First-principles data

compound & symmetry & case & theory & remark & result \\
\hline
HfZrSi2 & Pmc21 & (010) surface, 15.7 Å film & DFT (LDA) & doubtful: it includes the strain energy of another functional's geometry & surface energy 2.65 J/m² \\
MgZnSc2Al2O8 & Imm2 & - & SevenNet-l3i5 (machine-learned potential) & - & volume 11.0 Å³ per atom \\